Within CCSD(T)//ωB97X-D3(BJ), the gas-phase dissociative electron attachment e⁻ + Si(SH)4 → Si(SH)3 + SH⁻ (remark: not checked against measurements) is found to have a thermodynamic threshold (T = 0 K) of 1.45 eV.
Ta–Br bond scission on electron attachment to gas-phase TaBr giving Ta⁻ and neutral Br was studied in r²SCAN-D4//ωB97X-D3(BJ) (remark: not checked against measurements; includes a large, rough spin-orbit shift; a ground state's spin is unsure; an atom's spin-orbit lowering may be too small), where its thermodynamic threshold (T = 0 K) equals 3.54 eV.
the gas-phase ion-pair formation e⁻ + LaCl2(OiPr) → LaCl2⁺ + OiPr⁻ + e⁻ was studied in PBE0-D3(BJ)//ωB97X-D3(BJ) (remark: not checked against measurements), where its thermodynamic threshold (T = 0 K) equals 9.17 eV.
Within ωB97M-V//ωB97X-D3(BJ), the gas-phase dissociative electron attachment e⁻ + AlMe2(hfac) → AlMe2⁻ + hfac (hfac: hexafluoroacetylacetonato) (remark: not checked against measurements) is found to have a thermodynamic threshold (T = 0 K) of 5.14 eV.
Within r²SCAN-D4//ωB97X-D3(BJ), the gas-phase dissociative electron attachment e⁻ + GaHBr2 → GaBr2 + H⁻ (remark: not checked against measurements) is found to have a thermodynamic threshold (T = 0 K) of 2.38 eV.
the gas-phase dissociative ionization e⁻ + AlCl(OSiMe3) → AlCl⁺ + OSiMe3 + 2 e⁻ was studied in B2GP-PLYP-D3(BJ)//ωB97X-D3(BJ) (remark: not checked against measurements), where its thermodynamic threshold (T = 0 K) equals 12.94 eV.
Within ωB97M-V//ωB97X-D3(BJ), the reaction SnH$_2$(C$_2$H$_4$)(g) + e⁻ → SnH(C$_2$H$_4$)⁺(g) + H⁻(g) + e⁻ (remark: not checked against measurements) is found to have a thermodynamic threshold (T = 0 K) of 8.41 eV.
electron-impact dissociative attachment of SeO$_2$Br gas forming SeOBr and O⁻ was studied in ωB97M-V//ωB97X-D3(BJ) (remark: not checked against measurements), where its thermodynamic threshold (T = 0 K) equals 0.88 eV.
the electron-attachment-induced cleavage of vapor-phase IrOCl3 into neutral IrCl3 and the atomic oxygen anion was studied in r²SCAN-D4//ωB97X-D3(BJ) (remark: not checked against measurements), where its thermodynamic threshold (T = 0 K) equals 2.68 eV.
the electron-induced heterolytic cleavage Si$_2$HCl$_5$ → SiCl$_3$SiHCl⁺ + Cl⁻ with isomerization of the cation in the gas phase (parent molecule: pentachlorodisilane) was studied in ωB97M-V//ωB97X-D3(BJ) (remark: not checked against measurements), where its thermodynamic threshold (T = 0 K) equals 8.49 eV.
dissociative electron ionisation of an isolated NCO molecule into CO⁺, atomic nitrogen and 2 outgoing electrons (parent molecule: the neutral radical of the isocyanato ligand) was studied in ωB97M-V//ωB97X-D3(BJ) (remark: not checked against measurements; unsure, as CCSD(T) disagrees), where its thermodynamic threshold (T = 0 K) equals 16.72 eV.
Within CCSD(T)//ωB97X-D3(BJ), the reaction SiF$_2$(OSiH$_3$)(g) + e⁻ → SiF(OSiH$_3$)⁺(g) + F⁻(g) + e⁻ (remark: not checked against measurements) is found to have a thermodynamic threshold (T = 0 K) of 10.74 eV.
the gas-phase dissociative ionization e⁻ + NbF4(NHMe) → NbF3(NHMe) + F⁺ + 2 e⁻ was studied in r²SCAN-D4//ωB97X-D3(BJ) (remark: not checked against measurements), where its thermodynamic threshold (T = 0 K) equals 23.11 eV.
the gas-phase dissociative ionization e⁻ + BCl2(OtBu) → BCl(OtBu) + Cl⁺ + 2 e⁻ was studied in ωB97M-V//ωB97X-D3(BJ) (remark: not checked against measurements), where its thermodynamic threshold (T = 0 K) equals 18.14 eV.
Within CCSD(T)//ωB97X-D3(BJ), the gas-phase dissociative electron attachment e⁻ + MoO2(NMe2) → MoO2 + NMe2⁻ (remark: not checked against measurements; some of this molecule's thresholds have a large triples correction) is found to have a thermodynamic threshold (T = 0 K) of 3.52 eV.
Within r²SCAN-D4//ωB97X-D3(BJ), the gas-phase dissociative electron attachment e⁻ + isoprene → CH3CCH2⁻ + C2H3 (parent molecule: 2-methyl-1,3-butadiene) (remark: not checked against measurements) is found to have a thermodynamic threshold (T = 0 K) of 4.02 eV.
Within PBE0-D3(BJ)//ωB97X-D3(BJ), the gas-phase dissociative ionization e⁻ + NH2 → NH + H⁺ + 2 e⁻ (remark: not checked against measurements) is found to have a thermodynamic threshold (T = 0 K) of 17.54 eV.
the gas-phase dissociative electron attachment e⁻ + MoF5(NHMe) → MoF5 + NHMe⁻ was studied in r²SCAN-D4//ωB97X-D3(BJ) (remark: not checked against measurements), where its thermodynamic threshold (T = 0 K) equals 2.14 eV.
the gas-phase dissociative ionization e⁻ + SiH3Ph → SiH3⁺ + Ph + 2 e⁻ was studied in ωB97M-V//ωB97X-D3(BJ) (remark: not checked against measurements), where its thermodynamic threshold (T = 0 K) equals 12.17 eV.
Within r²SCAN-D4//ωB97X-D3(BJ), dissociative electron ionisation of an isolated CHF$_2$Cl molecule into CHF$_2$⁺, atomic chlorine and 2 outgoing electrons is found to have a thermodynamic threshold (T = 0 K) of 12.38 eV.
the gas-phase dissociative electron attachment e⁻ + BCl2(NHMe) → BCl(NHMe) + Cl⁻ was studied in r²SCAN-D4//ωB97X-D3(BJ) (remark: not checked against measurements), where its thermodynamic threshold (T = 0 K) equals 1.47 eV.
electron-impact cracking of Mo(CO)2(PH3) gas to Mo(CO)2⁺ + PH3 + 2e⁻ was studied in B2GP-PLYP-D3(BJ)//ωB97X-D3(BJ) (remark: not checked against measurements), where its thermodynamic threshold (T = 0 K) equals 9.31 eV.
Within ωB97M-V//ωB97X-D3(BJ), the gas-phase DEA reaction CH$_2$FCH=CH$_2$ + e⁻ → CHFCHCH$_2$ + H⁻ (parent molecule: 3-fluoropropene) (remark: not checked against measurements) is found to have a thermodynamic threshold (T = 0 K) of 2.77 eV.
the gas-phase dissociative electron attachment e⁻ + SiHMe(OEt) → SiMe(OEt)⁻ + H was studied in B2GP-PLYP-D3(BJ)//ωB97X-D3(BJ) (remark: not checked against measurements), where its thermodynamic threshold (T = 0 K) equals 2.21 eV.
Within PBE0-D3(BJ)//ωB97X-D3(BJ), SH⁻ formation via the gas-phase ion-pair process B(SH) + e → SH⁻ + B⁺ + e (remark: not checked against measurements) is found to have a thermodynamic threshold (T = 0 K) of 10.57 eV.
Within r²SCAN-D4//ωB97X-D3(BJ), the reaction LaCl$_2$(g) + e⁻ → LaCl⁺(g) + Cl⁻(g) + e⁻ (remark: not checked against measurements) is found to have a thermodynamic threshold (T = 0 K) of 7.36 eV.
the gas-phase dissociative electron attachment e⁻ + GeMe3Et → GeMe3⁻ + C2H5 was studied in PBE0-D3(BJ)//ωB97X-D3(BJ) (remark: not checked against measurements), where its thermodynamic threshold (T = 0 K) equals 2.05 eV.
Within CCSD(T)//ωB97X-D3(BJ), the gas-phase dissociative electron attachment e⁻ + SeHEt → SeH + C2H5⁻ (remark: not checked against measurements) is found to have a thermodynamic threshold (T = 0 K) of 2.84 eV.
Within r²SCAN-D4//ωB97X-D3(BJ), gas-phase negative ion formation via e⁻ + SbFCl$_2$ → SbFCl⁻ + Cl (remark: not checked against measurements; a ground state's spin is unsure) is found to have a thermodynamic threshold (T = 0 K) of 2.01 eV.
the reaction NHCl$_2$(g) + e⁻ → NCl$_2$⁺(g) + H⁻(g) + e⁻ was studied in r²SCAN-D4//ωB97X-D3(BJ) (remark: not checked against measurements), where its thermodynamic threshold (T = 0 K) equals 12.45 eV.
Within B2GP-PLYP-D3(BJ)//ωB97X-D3(BJ), the gas-phase ion-pair formation e⁻ + SiF2(NEtMe) → SiF(NEtMe)⁺ + F⁻ + e⁻ (remark: not checked against measurements) is found to have a thermodynamic threshold (T = 0 K) of 9.81 eV.
Within ωB97M-V//ωB97X-D3(BJ), the gas-phase ion-pair formation e⁻ + RuO4 → RuO3⁺ + O⁻ + e⁻ (remark: not checked against measurements; unsure, as CCSD(T) disagrees; the double hybrid and the other functionals disagree) is found to have a thermodynamic threshold (T = 0 K) of 12.91 eV.